Simulation summary

Ru3Pd2Ge2Si3 (Cmmm, orthorhombic), at 4.5 GPa by DFT (PBEsol) → mean atomic volume 13.1 Å³/atom